At the GW (G0W0 from r²SCAN) level, monoclinic C8H18N2O4 in C2/m (at 2 GPa) shows a calculated smallest direct gap of 8.083 eV. According to TM, tetragonal Ta2Co in I4/mcm (+2% biaxial strain in (110), no Poisson relaxation) (remark: doubtful: the average over energy may be far from the value at the Fermi level itself, and can even change the other way) has a density of states within about 0.2 eV of the Fermi level of 0.942 states/eV per atom. At the rev-vdW-DF2 level, KSbI4 in C2/m (-0.75% biaxial strain in the (100) plane) shows a volume of 42 Å³/atom. At the evGW0@r²SCAN level, monoclinic LiAlSiGeO6 in P2 ((010)-plane biaxial strain: +1%) shows a calculated band gap of 7.9 eV.